DFT results

non-crystalline In-Ga oxide of metal composition In:Ga = 2:1, In atom (bonded to 5 O; 3.94 Å from the defect) at an O vacancy (charge 0; the missing O was bonded to 2 In and 1 Ga; nearest metals In at 1.7 Å, In at 1.9 Å, Ga at 2.0 Å, In at 3.6 Å and In at 3.8 Å)
functional: HSE06 on r2SCAN geometries
remark: such values missed their lab check, which had only other elements; a learned potential made the glass
¹¹⁵In quadrupolar coupling constant C_Q: 338 MHz

non-crystalline In-Zn oxide of metal composition In:Zn = 2:1, In atom (bonded to 6 O at 2.04 to 2.48 Å), defect-free, quenched sample 8
functional: r2SCAN with semicore states
remark: such values missed their lab check, which had only other elements; a learned potential made the glass
¹¹⁵In quadrupolar coupling constant C_Q: 150 MHz